Relaxed structures from a DFT study of N on O's site near the interface of amorphous HfO2 on amorphous In3GaZn2O8

They can include metastable forms and reference structures, such as a clean host or a free molecule. Learned potentials proposed many of the starting structures, and made any amorphous part.

A periodic cell (Ga10Hf40In30NO159Zn20, charge +3), relaxed in r2SCAN:
260
Lattice="11 0 0 0 11 0 0 0 26.6804" pbc="T T T"
In 1.733 9.272 0.243
O 4.363 5.77 0.33
O 5.08 0.032 0.513
Ga 0.852 4.097 0.73
O 3.481 8.291 0.735
In 9.646 1.842 0.925
O 10.525 5.409 0.894
Zn 5.074 1.895 1.079
O 0.419 7.804 1.126
O 7.014 5.324 1.418
Zn 6.923 7.414 1.412
O 7.43 9.673 1.476
O 8.871 7.359 1.604
In 9.638 9.407 1.77
O 0.617 2.624 1.906
O 0.73 10.231 1.897
In 1.92 0.967 1.976
O 1.962 5.077 1.958
In 4.874 9.541 1.962
In 3.663 6.543 2.103
Zn 7.234 0.441 2.25
In 8.899 5.261 2.306
O 9.263 0.419 2.447
O 3.602 2.168 2.448
Zn 5.914 4.148 2.433
Ga 0.745 6.465 2.396
O 6.448 2.306 2.473
O 9.181 3.207 2.742
O 5.399 7.641 2.749
O 3.155 10.438 2.974
Zn 3.035 3.828 3.25
O 2.117 7.334 3.335
O 4.605 5.057 3.473
O 5.802 10.739 3.545
O 10.525 5.904 3.651
In 1.558 9.259 3.681
Zn 4.263 0.89 3.88
Zn 7.763 2.474 3.903
In 0.034 3.387 3.944
O 10.301 9.108 3.89
O 7.916 5.632 4.219
O 0.767 1.271 4.259
In 9.995 0.159 4.458
In 5.789 6.619 4.617
In 9.253 7.389 4.59
O 1.872 3.981 4.758
O 8.043 0.71 4.859
O 7.313 8.111 4.874
In 6.664 9.958 5.292
O 3.635 1.337 5.607
O 7.051 3.123 5.632
O 9.791 3.622 5.608
O 3.87 7.011 5.683
Ga 8.086 4.67 5.822
O 1.865 9.459 5.773
In 2.651 5.34 6.109
In 1.642 0.959 6.187
O 6.343 5.563 6.322
O 10.638 0.066 6.511
O 9.937 7.837 6.514
Ga 3.369 8.566 6.527
O 4.84 9.726 6.465
In 7.741 1.45 6.807
Zn 5.495 3.614 6.831
Zn 0.235 9.192 6.911
Ga 4.434 0.456 7.055
O 7.551 10.383 7.166
O 3.812 4.285 7.442
O 1.048 5.54 7.398
O 5.746 1.646 7.526
In 10.713 3.936 7.501
O 8.83 5.186 7.507
O 2.838 0.252 7.943
O 0.9 2.188 7.901
Ga 9.203 6.957 7.901
O 9.076 2.287 8.122
Zn 6.222 6.187 8.086
O 2.796 8.116 8.241
In 10.386 0.659 8.592
O 6.268 4.21 8.716
O 7.604 7.477 8.733
O 0.418 9.802 8.839
Zn 1.489 6.712 8.899
In 7.072 9.543 8.989
Zn 2.358 1.896 9.164
O 10.467 7.085 9.26
In 8.113 3.759 9.418
In 4.255 4.525 9.498
In 2.515 9.76 9.525
Zn 5.797 1.624 9.553
O 5.421 10.704 9.611
O 10.156 4.377 9.679
O 8.992 10.185 9.722
O 4.097 2.488 9.835
O 5.278 6.476 9.808
O 2.631 5.732 10.25
Ga 10.476 8.874 10.259
O 7.415 2.119 10.514
O 2.324 0.507 10.63
O 10.443 1.245 10.698
Ga 9.908 6.039 10.788
O 1.276 8.18 10.769
In 7.023 6.986 11.014
O 1.787 3.037 11.111
In 3.789 7.237 11.134
O 6.675 9.005 11.124
O 8.154 5.181 11.213
In 8.497 0.557 11.257
In 10.797 3.234 11.282
O 9.174 7.728 11.302
O 3.672 9.238 11.335
Ga 5.271 10.185 11.48
In 3.564 1.932 11.848
Zn 0.883 0.361 11.855
O 4.085 4.074 12.09
O 10.989 5.377 12.132
O 10.717 9.829 12.143
In 2.114 4.821 12.17
O 5.358 0.918 12.282
O 5.414 6.74 12.527
N 9.421 2.539 12.824
In 1.216 8.342 12.838
Zn 8.055 4.143 12.918
O 7.89 10.692 12.991
In 9.036 8.859 13.107
O 2.604 6.648 13.166
Ga 5.034 5.082 13.254
O 2.269 0.922 13.353
O 10.021 1.698 13.516
O 5.132 9.857 13.646
O 6.421 4.046 13.79
O 1.108 3.811 13.881
O 10.603 7.51 13.883
O 7.68 7.651 14.01
Zn 5.838 8.072 13.968
Hf 6.29 0.425 14.235
Zn 3.305 10.379 14.263
O 9.246 4.487 14.396
Hf 10.957 5.587 14.367
O 2.223 8.762 14.637
Hf 1.158 1.987 14.777
O 4.307 5.287 14.962
O 5.118 1.948 15.085
Hf 3.131 6.992 15.321
O 0.564 10.89 15.319
O 7.979 0.384 15.454
Zn 9.811 0.387 15.556
Zn 8.249 6.756 15.569
O 4.88 7.975 15.662
O 10.436 2.329 15.765
Hf 5.771 3.904 15.784
O 1.464 5.894 15.776
O 2.424 2.425 16.184
O 9.952 5.943 16.204
O 3.07 10.769 16.201
O 5.76 10.781 16.186
O 7.434 2.8 16.376
O 6.934 5.455 16.362
Hf 9.216 3.856 16.463
Hf 1.427 9.674 16.73
Hf 4.305 1.208 16.861
O 7.624 7.987 17.017
O 2.461 7.844 17.213
Hf 5.784 8.953 17.195
O 4.601 3.423 17.339
Hf 7.69 0.961 17.379
O 10.777 8.293 17.356
O 0.12 4.131 17.556
Hf 0.618 6.411 17.643
O 9.489 10.727 17.575
Hf 2.013 3.352 17.918
O 9.194 2.102 18.242
O 8.616 4.677 18.194
O 5.885 1.295 18.333
Hf 7.056 6.051 18.338
Hf 9.025 8.829 18.329
O 5.305 7.416 18.428
O 4.459 9.928 18.503
O 7.22 10.072 18.515
O 1.286 10.682 18.453
O 3.32 1.889 18.66
O 2.167 5.214 18.683
O 0.862 2.164 19.091
Hf 10.47 0.596 19.236
O 5.961 4.837 19.31
Hf 10.045 3.707 19.443
Hf 3.631 8.175 19.442
Hf 5.211 3.032 19.466
O 10.676 5.9 19.472
O 8.344 7.221 19.462
O 1.512 7.755 19.727
O 10.003 9.543 19.955
Hf 2.489 0.699 20.11
Hf 5.873 10.717 20.054
O 6.816 2.472 20.486
Hf 1.526 5.811 20.643
O 4.501 1.064 20.724
O 9.814 1.972 20.692
O 8.698 4.534 20.708
O 3.626 6.566 20.651
O 2.708 9.744 20.752
O 5.054 9.04 20.9
O 0.618 0.212 20.99
O 0.481 4.02 21.015
O 4.268 3.716 21.142
Hf 9.287 6.375 21.144
Hf 0.695 9.097 21.194
O 7.306 10.675 21.384
O 2.283 1.952 21.716
O 0.102 7.008 21.847
Hf 7.49 3.502 21.993
Hf 0.298 2.166 22.098
O 8.023 7.637 22.076
Hf 4.397 5.517 22.245
O 6.412 5.221 22.378
O 2.249 5.657 22.534
Hf 3.886 9.16 22.625
Hf 4.146 2.172 22.662
Hf 8.198 9.55 22.668
O 1.948 8.587 22.821
O 10.216 9.419 22.773
O 4.205 0.055 23.113
O 8.869 5.389 23.067
O 6.193 2.377 23.24
O 8.915 2.631 23.258
O 4.787 7.394 23.272
O 4.034 4.069 23.631
O 0.603 0.693 23.71
O 0.45 3.276 23.809
Hf 7.272 6.604 23.805
Hf 1.36 6.882 23.84
O 8.624 10.937 24.244
O 7.279 8.661 24.263
Hf 9.734 4.224 24.537
O 3.217 1.847 24.552
Hf 7.532 1.719 24.671
Hf 10.514 10.262 24.679
O 6.143 0.205 24.916
O 10.937 5.924 24.898
O 3.735 9.222 24.862
O 5.763 5.815 24.988
O 2.81 6.324 25.058
O 0.588 8.514 25.233
Hf 4.139 0.143 25.266
Hf 1.187 1.907 25.262
O 8.053 3.526 25.476
O 8.417 6.278 25.491
Hf 3.871 4.338 25.605
Hf 4.499 7.404 25.599
Hf 7.293 9.911 26.077
O 10.861 0.571 26.189
O 10.614 3.136 26.19
O 9.297 9.162 26.211
O 2.186 3.516 26.279
Zn 6.772 4.702 26.295
Hf 10.044 7.128 26.349
O 5.303 3.167 26.352
O 2.402 0.336 26.513
O 7.941 0.978 26.631
O 6.05 8.313 26.556

A periodic cell (Ga10Hf40In30NO159Zn20, charge +3), relaxed in r2SCAN:
260
Lattice="11 0 0 0 11 0 0 0 26.6804" pbc="T T T"
O 4.382 5.762 0.328
In 1.748 9.265 0.253
O 5.095 0.021 0.513
Ga 0.868 4.089 0.732
O 3.501 8.285 0.734
In 9.667 1.834 0.93
O 10.54 5.402 0.896
Zn 5.087 1.887 1.071
O 0.437 7.795 1.126
O 7.031 5.322 1.421
Zn 6.942 7.413 1.417
O 7.452 9.663 1.477
O 8.891 7.356 1.609
In 9.661 9.403 1.778
O 0.63 2.618 1.911
O 0.751 10.217 1.915
In 1.93 0.958 1.98
O 1.978 5.07 1.961
In 4.884 9.535 1.964
In 3.682 6.535 2.1
Zn 7.252 0.435 2.238
In 8.916 5.261 2.31
O 3.613 2.162 2.437
Zn 5.929 4.14 2.427
Ga 0.765 6.463 2.401
O 9.282 0.415 2.456
O 6.46 2.298 2.467
O 9.194 3.206 2.751
O 5.415 7.637 2.758
O 3.168 10.43 2.987
Zn 3.048 3.819 3.247
O 2.143 7.329 3.336
O 4.619 5.048 3.47
O 5.818 10.737 3.541
O 10.549 5.898 3.658
In 1.586 9.25 3.721
Zn 4.279 0.89 3.87
Zn 7.776 2.452 3.897
O 10.322 9.105 3.902
In 0.034 3.397 3.958
O 7.944 5.636 4.222
O 0.768 1.279 4.273
In 10.012 0.151 4.48
In 5.803 6.605 4.621
In 9.271 7.388 4.605
O 1.89 3.949 4.765
O 8.06 0.698 4.867
O 7.32 8.098 4.91
In 6.67 9.957 5.288
O 3.634 1.359 5.583
O 7.081 3.105 5.623
O 9.815 3.624 5.64
O 3.891 6.978 5.736
Ga 8.118 4.656 5.819
O 1.887 9.377 5.822
In 2.655 5.306 6.121
In 1.63 1.083 6.211
O 6.35 5.509 6.297
O 10.665 0.097 6.547
O 9.956 7.878 6.519
O 4.84 9.733 6.47
Ga 3.402 8.535 6.574
In 7.761 1.455 6.818
Zn 5.518 3.587 6.809
Zn 0.249 9.233 6.934
Ga 4.417 0.472 7.028
O 7.557 10.393 7.156
O 3.822 4.223 7.424
O 1.054 5.532 7.41
O 5.75 1.63 7.522
O 8.836 5.231 7.499
In 10.663 3.962 7.586
O 2.817 0.341 7.921
O 0.873 2.23 7.937
Ga 9.199 7.001 7.893
Zn 6.334 6.142 8.05
O 9.082 2.29 8.146
O 2.906 8.124 8.359
In 10.388 0.673 8.657
O 6.316 4.176 8.719
O 7.599 7.527 8.704
Zn 1.459 6.727 8.884
O 0.468 9.812 8.889
In 7.031 9.585 8.958
Zn 2.291 2.015 9.237
O 10.469 7.067 9.251
In 4.305 4.51 9.455
In 2.578 9.888 9.485
Zn 5.731 1.545 9.55
In 8.086 3.643 9.555
O 5.257 10.634 9.565
O 5.3 6.474 9.7
O 9.013 10.151 9.685
O 10.104 4.292 9.797
O 4.088 2.506 9.87
O 2.658 5.708 10.181
Ga 10.514 8.847 10.279
O 7.41 1.887 10.447
O 2.324 0.562 10.642
O 10.412 1.226 10.83
Ga 9.875 6.014 10.761
In 3.756 7.365 10.77
O 1.31 8.071 10.792
In 6.966 7.056 10.97
O 1.689 3.051 11.082
O 8.069 5.308 11.134
O 6.623 9.055 11.06
In 8.527 0.391 11.316
O 9.188 7.742 11.28
O 3.598 9.274 11.388
Ga 5.213 10.204 11.499
In 10.706 3.189 11.561
Zn 0.901 0.324 11.868
In 3.537 1.975 11.884
O 3.996 4.08 12.139
In 2.052 4.865 12.062
O 10.744 9.784 12.133
O 10.919 5.387 12.156
O 5.343 0.929 12.27
O 5.175 6.814 12.431
N 8.827 2.987 12.732
In 1.24 8.325 12.856
Zn 7.98 4.807 13.046
O 7.872 10.47 13.017
In 9.043 8.721 13.142
O 8.547 1.932 13.282
Ga 4.91 5.167 13.252
O 2.255 0.919 13.354
O 2.185 6.448 13.461
O 5.173 9.865 13.63
O 1.048 3.725 13.821
O 6.366 4.234 13.777
O 7.629 7.352 13.841
Zn 5.823 8.04 13.912
O 10.602 7.56 13.981
Hf 6.347 0.441 14.222
Zn 3.356 10.371 14.268
O 9.323 4.614 14.43
Hf 0.11 5.64 14.41
O 2.279 8.76 14.636
Hf 1.2 1.974 14.819
O 4.283 5.316 15.005
O 5.157 1.976 15.052
O 0.588 10.879 15.302
Hf 3.121 6.976 15.387
O 8.009 0.294 15.46
Zn 9.834 0.354 15.528
O 10.375 2.289 15.575
Zn 8.297 6.729 15.551
O 4.902 7.984 15.632
Hf 5.808 3.921 15.748
O 1.528 5.811 15.944
O 2.453 2.48 16.193
O 3.075 10.83 16.183
O 5.766 10.803 16.159
O 7.481 2.79 16.323
O 10.027 5.979 16.261
Hf 9.267 3.861 16.431
O 6.969 5.455 16.363
Hf 1.459 9.689 16.73
Hf 4.346 1.246 16.842
O 7.666 8.015 16.94
O 2.509 7.88 17.249
Hf 5.807 8.954 17.159
O 4.663 3.429 17.329
Hf 7.723 0.964 17.359
O 10.82 8.325 17.358
O 0.12 4.057 17.555
O 9.525 10.728 17.563
Hf 0.621 6.44 17.702
Hf 2.02 3.365 17.945
O 9.228 2.083 18.23
O 8.625 4.644 18.178
O 5.92 1.297 18.32
Hf 7.077 6.035 18.332
Hf 9.04 8.837 18.301
O 5.34 7.417 18.401
O 1.313 10.69 18.447
O 4.486 9.918 18.483
O 7.244 10.069 18.488
O 3.35 1.899 18.65
O 2.174 5.201 18.73
O 0.896 2.148 19.119
Hf 10.489 0.584 19.239
O 5.982 4.846 19.329
Hf 10.04 3.688 19.442
O 8.369 7.22 19.431
Hf 3.646 8.167 19.417
Hf 5.239 3.032 19.458
O 10.677 5.869 19.482
O 1.505 7.731 19.712
O 10.02 9.538 19.94
Hf 5.893 10.707 20.033
Hf 2.511 0.699 20.098
O 6.838 2.469 20.484
O 4.523 1.054 20.712
O 9.823 1.956 20.692
O 8.698 4.533 20.701
Hf 1.531 5.797 20.666
O 3.636 6.577 20.656
O 2.721 9.728 20.726
O 5.072 9.036 20.883
O 0.64 0.199 20.99
O 0.482 4.008 21.029
O 4.287 3.709 21.137
Hf 9.293 6.37 21.139
Hf 0.709 9.089 21.185
O 7.325 10.662 21.366
O 2.303 1.942 21.715
O 0.109 7 21.849
Hf 7.504 3.496 21.996
Hf 0.316 2.156 22.094
O 8.03 7.633 22.065
Hf 4.415 5.509 22.237
O 6.428 5.214 22.381
O 2.268 5.65 22.546
Hf 3.906 9.148 22.607
Hf 4.164 2.162 22.658
Hf 8.212 9.546 22.662
O 1.965 8.579 22.808
O 10.229 9.414 22.767
O 4.222 0.043 23.105
O 8.885 5.385 23.064
O 6.21 2.367 23.239
O 8.931 2.625 23.258
O 4.808 7.387 23.267
O 4.053 4.062 23.628
O 0.62 0.683 23.711
O 0.466 3.263 23.81
Hf 7.287 6.599 23.803
Hf 1.378 6.883 23.848
O 8.639 10.932 24.242
O 7.297 8.656 24.259
O 3.235 1.836 24.549
Hf 9.752 4.216 24.535
Hf 7.548 1.714 24.674
Hf 10.529 10.255 24.678
O 6.159 0.198 24.918
O 10.954 5.918 24.898
O 3.751 9.211 24.853
O 5.781 5.811 24.988
O 2.827 6.32 25.063
O 0.607 8.509 25.234
Hf 4.154 0.13 25.261
Hf 1.205 1.899 25.262
O 8.07 3.522 25.475
O 8.432 6.274 25.49
Hf 3.889 4.331 25.602
Hf 4.518 7.399 25.596
Hf 7.311 9.902 26.077
O 10.879 0.561 26.191
O 10.631 3.128 26.19
O 9.315 9.155 26.212
O 5.322 3.163 26.349
O 2.204 3.51 26.279
Zn 6.792 4.702 26.296
Hf 10.06 7.121 26.351
O 2.419 0.325 26.515
O 7.959 0.97 26.635
O 6.069 8.306 26.557

A periodic cell (Ga10Hf40In30NO159Zn20, charge -1), relaxed in r2SCAN:
260
Lattice="11 0 0 0 11 0 0 0 26.6804" pbc="T T T"
O 4.337 5.729 0.322
In 1.714 9.244 0.264
O 5.055 0.004 0.508
Ga 0.829 4.076 0.742
O 3.464 8.251 0.715
O 10.495 5.384 0.911
In 9.614 1.829 0.958
Zn 5.062 1.869 1.084
O 0.393 7.776 1.122
O 6.995 5.29 1.427
Zn 6.893 7.381 1.421
O 7.406 9.652 1.473
O 8.84 7.332 1.573
In 9.597 9.38 1.797
O 0.568 2.607 1.911
In 4.851 9.497 1.949
O 0.683 10.206 1.895
In 1.861 0.948 1.992
O 1.929 5.044 1.979
In 3.646 6.494 2.103
Zn 7.213 0.413 2.288
In 8.871 5.256 2.346
O 3.556 2.153 2.405
Ga 0.719 6.447 2.404
O 9.221 0.398 2.482
O 6.417 2.267 2.517
Zn 5.923 4.109 2.465
O 5.37 7.598 2.746
O 9.124 3.189 2.768
O 3.112 10.399 2.919
Zn 3.016 3.786 3.297
O 2.104 7.337 3.28
O 4.587 5.009 3.46
O 5.769 10.701 3.524
O 10.494 5.917 3.666
In 1.517 9.243 3.703
Zn 4.23 0.847 3.819
O 10.245 9.078 3.885
Zn 7.733 2.429 3.999
In 10.972 3.377 3.993
O 7.873 5.603 4.24
O 0.666 1.268 4.252
In 9.919 0.115 4.531
In 5.758 6.573 4.659
In 9.225 7.363 4.688
O 1.84 3.936 4.785
O 7.269 8.095 4.822
O 7.986 0.693 4.959
In 6.622 9.938 5.31
O 3.465 1.353 5.454
O 3.825 6.905 5.649
O 7.04 3.082 5.711
O 9.775 3.65 5.651
O 1.828 9.268 5.748
Ga 8.064 4.644 5.872
In 1.512 1.203 6.228
In 2.595 5.265 6.214
O 4.71 9.713 6.288
O 6.298 5.516 6.365
O 10.653 0.045 6.518
Ga 3.342 8.455 6.514
O 9.876 7.957 6.555
Ga 4.215 0.41 6.869
Zn 5.48 3.582 6.875
In 7.589 1.397 7.034
Zn 0.317 9.169 6.983
O 7.448 10.307 7.175
O 5.515 1.561 7.4
O 8.807 5.346 7.435
O 0.992 5.557 7.442
O 3.807 4.235 7.494
In 10.554 3.999 7.684
O 2.691 0.31 7.863
O 0.839 2.289 7.915
Ga 9.129 7.081 7.957
O 9.04 2.333 8.132
Zn 6.358 6.072 8.178
O 2.845 8.08 8.25
In 10.296 0.564 8.561
O 6.325 4.072 8.782
O 7.516 7.573 8.751
O 0.512 9.753 8.848
Zn 1.452 6.724 8.963
In 7.017 9.716 9.109
O 10.413 7.053 9.281
Zn 5.358 1.276 9.422
Zn 2.079 1.95 9.387
In 2.632 9.807 9.496
O 7.209 0.921 9.576
In 4.304 4.462 9.551
O 4.855 10.335 9.599
O 9.077 10.007 9.735
In 8 3.426 9.803
O 10.085 4.309 9.775
O 5.259 6.422 9.82
O 3.964 2.448 9.884
O 2.637 5.638 10.224
Ga 10.521 8.806 10.262
O 10.505 1.152 10.494
O 2.34 0.454 10.745
O 1.375 8.011 10.692
Ga 9.805 5.93 10.796
In 7.004 7.082 11.012
In 3.736 7.218 11.065
In 8.51 0.586 11.226
O 1.616 2.958 11.21
O 8.012 5.312 11.166
O 6.593 9.091 11.155
O 9.181 7.689 11.34
In 10.545 3.003 11.566
Ga 5.103 10.124 11.562
N 8.444 2.645 11.722
O 3.511 9.143 11.699
Zn 0.78 0.372 11.84
In 3.554 1.929 11.938
O 4.037 4.078 12.104
In 2.003 4.795 12.099
O 10.845 9.676 12.085
O 5.419 0.881 12.215
O 10.885 5.297 12.199
O 5.354 6.785 12.533
In 1.376 8.352 12.79
Zn 8.049 4.074 12.909
O 8.058 10.651 13.031
In 9.149 8.798 13.115
O 10.861 1.471 13.17
O 2.561 6.582 13.229
Ga 4.962 5.128 13.261
O 2.64 1.014 13.599
O 5.22 9.866 13.703
O 6.399 4.179 13.825
O 10.727 7.538 13.915
O 1.228 3.947 13.976
Zn 5.869 8.052 13.977
O 7.718 7.696 14.064
Hf 6.39 0.423 14.185
Zn 3.393 10.37 14.338
O 9.177 4.644 14.43
Hf 10.974 5.611 14.376
Zn 9.793 0.724 14.656
Hf 1.188 2.054 14.679
O 2.245 8.781 14.71
O 4.3 5.296 15.013
O 5.223 1.942 15.088
O 8.098 0.464 15.384
Hf 3.139 6.985 15.351
O 0.487 10.956 15.414
Zn 8.279 6.687 15.542
O 10.43 2.445 15.659
O 4.902 7.978 15.678
Hf 5.818 3.909 15.766
O 1.488 5.923 15.856
O 2.469 2.378 16.235
O 5.893 10.781 16.19
O 10.003 5.969 16.284
O 3.139 10.723 16.304
O 7.487 2.821 16.386
Hf 9.261 3.879 16.425
O 6.936 5.465 16.4
Hf 1.379 9.744 16.658
Hf 4.355 1.22 16.835
O 7.649 7.951 17.042
Hf 5.823 8.944 17.195
Hf 7.791 0.923 17.306
O 2.533 7.823 17.324
O 4.654 3.421 17.353
O 10.82 8.302 17.381
O 0.142 4.112 17.604
Hf 0.644 6.424 17.664
O 9.484 10.687 17.655
Hf 2.028 3.317 17.914
O 8.624 4.647 18.226
O 5.948 1.285 18.317
O 9.245 2.075 18.257
Hf 9.049 8.811 18.322
Hf 7.076 6.027 18.354
O 5.318 7.395 18.434
O 4.502 9.9 18.538
O 7.236 10.032 18.531
O 1.302 10.669 18.481
O 3.369 1.883 18.679
O 2.191 5.182 18.732
O 0.899 2.133 19.127
Hf 10.489 0.561 19.226
Hf 3.59 8.144 19.33
Hf 5.239 3.003 19.436
Hf 10.049 3.674 19.43
O 5.981 4.824 19.363
O 10.677 5.869 19.515
O 8.353 7.196 19.491
O 1.471 7.716 19.747
O 10.013 9.488 19.997
Hf 5.918 10.708 20.039
Hf 2.509 0.662 20.079
O 6.827 2.441 20.508
Hf 1.524 5.777 20.64
O 4.524 1.041 20.73
O 9.829 1.935 20.712
O 8.723 4.498 20.745
O 3.622 6.597 20.656
O 2.73 9.693 20.727
O 5.119 9.059 20.937
O 0.646 0.178 21.008
O 0.491 3.988 21.043
O 4.275 3.691 21.132
Hf 9.295 6.348 21.138
Hf 0.705 9.073 21.188
O 7.356 10.684 21.39
O 2.302 1.919 21.711
O 0.095 6.977 21.894
Hf 7.486 3.482 21.995
Hf 0.323 2.14 22.075
O 8.028 7.614 22.093
Hf 4.394 5.493 22.2
O 6.407 5.202 22.381
O 2.26 5.636 22.536
Hf 4.146 2.147 22.642
Hf 3.913 9.13 22.577
Hf 8.205 9.529 22.662
O 1.962 8.56 22.82
O 10.219 9.401 22.799
O 4.183 0.03 23.113
O 8.852 5.368 23.091
O 6.184 2.358 23.256
O 8.891 2.608 23.281
O 4.801 7.359 23.277
O 4.033 4.054 23.616
O 0.605 0.666 23.728
O 0.432 3.243 23.814
Hf 7.252 6.588 23.8
Hf 1.345 6.866 23.822
O 7.264 8.65 24.264
O 8.61 10.918 24.257
Hf 9.723 4.198 24.539
O 3.21 1.839 24.557
Hf 7.518 1.704 24.68
Hf 10.503 10.245 24.692
O 6.126 0.186 24.919
O 10.926 5.903 24.905
O 3.745 9.194 24.855
O 5.754 5.783 24.999
O 2.796 6.298 25.051
O 0.578 8.499 25.239
Hf 4.118 0.116 25.255
Hf 1.169 1.888 25.271
O 8.045 3.507 25.496
O 8.391 6.271 25.495
Hf 3.86 4.301 25.588
Hf 4.48 7.372 25.584
Hf 7.274 9.889 26.076
O 10.833 0.565 26.203
O 10.595 3.118 26.198
O 9.281 9.146 26.217
O 5.294 3.132 26.343
O 2.166 3.506 26.281
Zn 6.756 4.681 26.304
Hf 10.02 7.107 26.353
O 2.374 0.304 26.502
O 7.921 0.96 26.642
O 6.034 8.284 26.556
